DFT results

Ni3Al4 (space group C2/m) | MEAM (force field) (remark: doubtful: it relaxed to a cell whose proportions differ from the given one's by over 8%) | lowest optical phonon at the zone centre (negative if imaginary): 163.9 cm⁻¹
scandium sesquioxide(0001) surface (space group No. 164), 16.7 Å slab | rigid-ion Morse (force field) | surface energy: 0.5 J/m2
NbMoSe3Te (space group P3m1), Fe substituting for Nb, 1 in 4 | LAK (remark: doubtful: it includes the strain energy of another functional's geometry) | substitution energy: 2.3 eV
GeSi2O6 (space group No. 21) | DFT-PBEsol | volume: 15 Å³/atom